Simulation summary

aqueous Si–O scission in a SiF3-OSiH3 cluster used to model SiO2 (H2O as the attacking species, H2PO4⁻ as the assisting anion), explicit solvation by 3 further H2O, 1 mol dm⁻³ etchant, by an associative mechanism / ωB97M-V/SMD//B3LYP-D4 (remark: this method missed its lab check) / product-complex free energy at 25 °C, referenced to the free reactants -2.1 kJ mol⁻¹
bare (0001) surface of θ-TaN ending in an Ta layer, ordered monolayer of the phosphonic acid C6H7O3P (R-PO(OH)2 → RPO3H* + ½ H2, R = phenyl) / r2SCAN+rVV10 on rev-vdW-DF2 geometries (remark: this kind of calculation missed its lab check; at one density or more, a packing with broken molecules is lower, so the layer may not last; at one density or more, not every molecule is bonded to the surface; at one density or more, a ring has leant over, and binds through its carbons; at one density or more, a proton has passed between the heads, so the equation gives their average form; at one density or more, a packing that reacted further is lower, so the layer may not last) / energetically most favorable coverage on a per-molecule basis (out of 3.36, 3.84 and 4.48) 3.84 molecules/nm²
bare Si(100), with buckled dimers (p(2×2)), one impact of a neutral 25 eV F atom, incident along the normal, on a line that passes 1.79 Å from Si at the top and 0.84 Å from Si 1.4 Å below the top, slab at 0 K / PBEsol on r2SCAN geometries (remark: not checked against measurements; not converged with the k-mesh; one trajectory, not a mean) / lasting energy change of the relaxed slab holding the F and whatever left it, at rest, relative to the untouched slab and the free projectile -2.38 eV
In-Ga-Zn oxide (amorphous, 3:1:1 metal atomic ratio), O atom (bonded to 2 In and 1 Ga at 1.83 to 2.08 Å), sample 5, generated by quenching, no defect introduced / LAK on r2SCAN geometries (remark: such values missed their lab check; a learned potential made the glass) / oxygen-17 quadrupolar coupling C_Q 4.84 MHz
(0001)-oriented β-Si3N4 with surface concentrations of 6.0 × 10¹⁴ NH2/cm² and 6.0 × 10¹⁴ NH/cm², O atom (in C4FeO4; bonded to C; one of 4 alike) of the adsorbed product of the step Fe(CO)5 → Fe(CO)4* + CO, adsorbed at an areal density of 0.67/nm² / r2SCAN on r2SCAN+rVV10 geometries (remark: the product may have lower forms) / net Bader charge of the oxygen atom in the ground state -1.19 e / max–min spread in initial-state O 1s chemical shifts among like atoms 0.19 eV
HfZrO4 (Pc), N-N pair (N_O–N_O), polar orthorhombic phase, Hf and Zr in alternate (001) planes, charge +3, spin 1/2, on the O site with 2 Hf and 1 Zr at a mean 2.11 Å and the O site with 2 Hf and 2 Zr at a mean 2.19 Å, about C1 symmetry, nucleus: O with 1 Hf at 2.01 Å and 2 Zr at 2.05 to 2.13 Å, 2.89 Å from the atom with the most spin / hybrid DFT (HSE06) (remark: the sign means little, as η is near 1) / e²qQ/h for ¹⁷O 1.01 MHz / nuclear quadrupole coupling asymmetry η 0.91
hydroxylated monoclinic HfO2(001), with 7.6 bridging OH per nm², reaction O-H* + SiH3(NiPr2) → O-SiH3* + HNiPr2 (first ligand exchange), 1.06 nm² supercell / r2SCAN+rVV10 / zero-point energy correction to the adsorption energy before reaction 0.05 eV
am-InGaZnO4, O atom (neighbours Ga at 1.84 Å (which has 4 O), Zn at 1.93 Å (4 O), Zn at 2.04 Å (4 O); 2.97 Å from the defect) at an O vacancy holding one H (charge -1; as H on metal; the missing O was bonded to 1 Ga and 3 Zn; nearest metals Zn at 1.6 Å, Zn at 1.8 Å, Ga at 1.9 Å, Zn at 2.0 Å and In at 3.4 Å) / HSE06 on r2SCAN geometries (remark: such values missed their lab check; a learned potential made the glass; metals trap two of the electrons, and in HSE06 such forms are almost never as stable as charge +1; the sign means little, as η is near 1) / oxygen-17 quadrupolar coupling C_Q -3.84 MHz / asymmetry parameter of the nuclear quadrupole interaction 0.92
2H-AlN, Cr-on-Al substitution (Cr_Al), charge 0, spin 3/2, about Cs symmetry, nucleus: Al with 4 N at 1.88 to 1.89 Å, 3.05 Å from the atom with the most spin / PBEsol on HSE06 geometries / ²⁷Al C_Q 2.23 MHz / integrated spin magnetization in the atom's Voronoi volume 0.005 electrons
α-cristobalite SiO2(101) with 4.9 single silanols per nm², Br atom (in Br2Sb; bonded to Sb; one of 2 alike) of the adsorbed product of the step O-H* + SbBr3 → O-SbBr2* + HBr, coverage 0.61 per nm² / r2SCAN on r2SCAN+rVV10 geometries (remark: the product may have lower forms; less sure, as electrons probably drifted into a level that the hole pulls down) / Bader charge on core-ionised Br, counting the hole's positive charge 0.15 e / number of electrons gained by the adsorbate on core-hole formation from Bader analysis, which overestimates the charge transfer 0.15
amorphous Ga2O3, O atom (neighbours Ga at 1.84 Å (which has 4 O), Ga at 1.85 Å (4 O), Ga at 2.11 Å (6 O); 3.77 Å from the defect) at an O vacancy (charge +2; the missing O was bonded to 3 Ga; nearest metals Ga at 1.6 Å, Ga at 2.5 Å, Ga at 2.7 Å, Ga at 3.2 Å and Ga at 3.3 Å) / r2SCAN ΔSCF (remark: not checked against measurements; a learned potential made the glass; without the cell's charged background, about 0.2 eV higher per unit of positive charge) / oxygen 1s core-level binding energy minus its mean value in the film without defects 0.08 eV
wurtzite GaN (P6_3mc), Mn-O pair (Mn_Ga–O_N), charge +1, spin 2, about Cs symmetry, nucleus: Mn with 3 N at 1.93 to 1.94 Å and 1 O at 2.15 Å, part of the defect and with the most spin / DD-PBE0 on HSE06 geometries (remark: transition-metal guests' couplings missed their lab check; the orbital term is left out, and may be large) / ⁵⁵Mn isotropic hyperfine coupling constant -65.2 MHz / ⁵⁵Mn anisotropic hyperfine coupling b (A∥ = a + 2b) 22.4 MHz
reaction Rh(acac)(cod)* → Rh(cod)* + acac* on Rh(211) precovered with 7.9 O per nm², 1.78 nm² cell, acac: acetylacetonate, cod: 1,5-cyclooctadiene / harmonic transition-state theory on RPBE//rev-vdW-DF2 (remark: the surface itself rearranges; only an estimate, as no saddle converged; may be too fast, as any rise to the separated fragments isn't counted; the reactant is unbound in this method, so this means little) / log10(k_1/s⁻¹), forward step, T = 200 °C 6.3 / log10(k_1/s⁻¹), forward step, T = 300 °C 7.7 / log10(k_1/s⁻¹), forward step, T = 400 °C 8.6
bare TiN (100) substrate, Si atom (in C4H12NSi; bonded to 2 H and N, and to N of the surface) of the adsorbed product of the step SiH2(NHtBu)2 → SiH2(NHtBu)* + NHtBu*, adsorbed at an areal density of 0.86/nm² / RPBE ΔSCF on r2SCAN+rVV10 geometries (remark: not checked against measurements; the program warned about the relaxation's electronic state; the product may have lower forms; the hole is probably overscreened in this small cell) / core-level Si 2p3/2 binding-energy shift (relative to Si bonded to 2 H and 2 N in gaseous SiH2(NHtBu)2, after adding the adsorbate-free surface's work function) -1.56 eV
thermal ALD of NiAl on Al-terminated NiAl(100) from Ni(Me-amd)2, then Al(CH3)3, doses: 10 Pa for 2 s then 100 Pa for 10 s, with 5 s purges, Me-amd: N,N'-dimethylacetamidinate / a mean-field microkinetic model on RPBE//rev-vdW-DF2 (worse than guessing on published processes) (remark: this model missed its lab check; growth from the precursor alone may be false; the precursor already loosens a ligand as it lands; the model has no sink for the precursor's carbon, so any that stays limits growth; unlimited, CVD-like growth from an endless supply of gas, off the film's composition, with solid C favoured) / net Al gain per ALD cycle at a substrate temperature of 100 °C 0.00 atoms/nm² / net Ni gain per ALD cycle at a substrate temperature of 100 °C 5.0 atoms/nm²
*CH2CH → *CH2C + *H on Ni2Al3(10-11) (Al-terminated) / rev-vdW-DF2 / transition-state C–H bond length for the bond being broken 1.74 Å / modulus of the imaginary harmonic frequency of the transition structure on a rigid slab 849 cm-1 / net Bader charge of the adsorbate at the transition state -2.48 e / ΔZPE‡ (forward) -0.11 eV